DFT results

glassy InGaZnO4, O atom (bonded to 1 In, 1 Ga and 1 Zn; to 2 In, 1 Ga and 1 Zn without the defect; 3.44 Å from the defect) at interstitial H (charge -1; as a hydroxyl; nearest metals Zn at 2.6 Å, Ga at 2.7 Å, In at 2.7 Å, Zn at 2.8 Å and Ga at 2.8 Å)
functional: r2SCAN meta-GGA
remark: not checked against measurements; a learned potential made the glass; metals trap two of the electrons, and in HSE06 such forms are almost never as stable as charge +1; without the cell's charged background, about 0.2 eV higher per unit of positive charge; with the core hole its sign may differ
initial-state O 1s binding-energy shift (relative to its element's mean in the defect-free film): -0.41 eV
initial-state O 1s binding-energy shift (relative to the same atom without the defect): -0.61 eV

non-crystalline In–Ga–Zn oxide with [In]:[Ga]:[Zn] = 2:1:2, O atom (bonded to 1 In, 1 Ga and 1 Zn; 2.21 Å from the defect) at an O vacancy holding one H (charge +1; as H on metal; the missing O was bonded to 2 Ga and 1 Zn; nearest metals Ga at 1.8 Å, Zn at 2.1 Å, Ga at 2.3 Å, Zn at 2.9 Å and In at 3.2 Å)
functional: r2SCAN meta-GGA
remark: not checked against measurements; a learned potential made the glass; without the cell's charged background, about 0.2 eV higher per unit of positive charge; with the core hole its sign may differ
initial-state O 1s binding-energy shift (relative to its element's mean in the defect-free film): -0.11 eV
initial-state O 1s binding-energy shift (relative to the same atom without the defect): -0.07 eV

glassy Ga2O3, O atom (bonded to 2 Ga; 3.56 Å from the defect) at interstitial H (charge +1; as a hydroxyl; nearest metals Ga at 2.4 Å, Ga at 2.5 Å, Ga at 2.7 Å, Ga at 3.1 Å and Ga at 3.3 Å)
functional: r2SCAN meta-GGA
remark: not checked against measurements; a learned potential made the glass; includes a lasting rearrangement of the glass; without the cell's charged background, about 0.2 eV higher per unit of positive charge; with the core hole its sign may differ
initial-state O 1s binding-energy shift (relative to its element's mean in the defect-free film): -0.31 eV
initial-state O 1s binding-energy shift (relative to the same atom without the defect): 0.21 eV

amorphous In-Zn oxide (In:Zn = 1:3), O atom (bonded to 2 In and 2 Zn; 2.70 Å from the defect) (the higher in shift of 2 such) at interstitial H (charge -1; as a hydroxyl; nearest metals Zn at 2.2 Å, Zn at 2.3 Å, In at 2.5 Å, In at 2.6 Å and In at 2.6 Å)
functional: r2SCAN meta-GGA
remark: not checked against measurements; a learned potential made the glass; it may ionize in a larger cell; metals trap two of the electrons, and in HSE06 such forms are almost never as stable as charge +1; includes a lasting rearrangement of the glass; without the cell's charged background, about 0.2 eV higher per unit of positive charge; with the core hole its sign may differ
initial-state O 1s binding-energy shift (relative to its element's mean in the defect-free film): 0.10 eV
initial-state O 1s binding-energy shift (relative to the same atom without the defect): -0.22 eV